DFT results

hybrid DFT (HSE06) gives a molybdenum substitutional on hafnium (Mo(Hf)) in monoclinic HfO₂ (space group No. 14) (spin-polarized, total moment 2 μB at charge state -2 and 1 μB at charge state -3) (remark: one charge is never the lowest (negative U); from an extrapolated curve; such values missed their lab check) an energy released on relaxing charge state -3 from the equilibrium geometry of charge state -2 to its own of 1.22 eV and a S (q = -3, from the q = -2 geometry) of 40.
hybrid DFT (HSE06) predicts that the iron interstitial (Feᵢ) in β-Si₃N₄ (spin-polarized, total moment 4 μB at charge state +2 and 3 μB at charge state +1) (remark: such values missed their lab check) has an energy released on relaxing charge state +2 from the equilibrium geometry of charge state +1 to its own of 0.60 eV, a S (q = +2, from the q = +1 geometry) of 7.0, an effective phonon frequency ħΩ for charge state +2 in the +2/+1 configuration coordinate diagram of 73 meV, an energy released on relaxing charge state +1 from the equilibrium geometry of charge state +2 to its own of 0.59 eV, a S (q = +1, from the q = +2 geometry) of 7.0 and an effective phonon frequency ħΩ for charge state +1 in the +2/+1 configuration coordinate diagram of 71 meV.
DD-r2SCAN predicts that a scandium substitutional on silicon (Sc(Si)) in α-quartz SiO₂ (spin-polarized, total moment 1 μB at charge state 0 and 0 μB at charge state -1) (remark: such values missed their lab check) has an energy released on relaxing charge state 0 from the equilibrium geometry of charge state -1 to its own of 1.55 eV, a S (q = 0, from the q = -1 geometry) of 38, an effective phonon frequency ħΩ for charge state 0 in the 0/-1 configuration coordinate diagram of 34 meV, an energy released on relaxing charge state -1 from the equilibrium geometry of charge state 0 to its own of 1.77 eV, a S (q = -1, from the q = 0 geometry) of 35 and an effective phonon frequency ħΩ for charge state -1 in the 0/-1 configuration coordinate diagram of 45 meV.
DD-r2SCAN gives the hydrogen-platinum pair (Hᵢ–Pt(Si)) in diamond cubic Si (space group No. 227) (spin-polarized, total moment 0 μB at charge state +1 and 1 μB at charge state 0) (remark: such values missed their lab check) an energy released on relaxing charge state +1 from the equilibrium geometry of charge state 0 to its own of 0.12 eV, a S (q = +1, from the q = 0 geometry) of 7.9, an effective phonon frequency ħΩ for charge state +1 in the +1/0 configuration coordinate diagram of 15 meV, an energy released on relaxing charge state 0 from the equilibrium geometry of charge state +1 to its own of 0.17 eV, a S (q = 0, from the q = +1 geometry) of 13 and an effective phonon frequency ħΩ for charge state 0 in the +1/0 configuration coordinate diagram of 13 meV.
DD-r2SCAN predicts that the titanium interstitial (Tiᵢ) in wurtzite GaN (spin-polarized, total moment 1 μB at charge state +3 and 2 μB at charge state +2) (remark: such values missed their lab check) has an energy released on relaxing charge state +3 from the equilibrium geometry of charge state +2 to its own of 0.83 eV and an energy released on relaxing charge state +2 from the equilibrium geometry of charge state +3 to its own of 1.09 eV.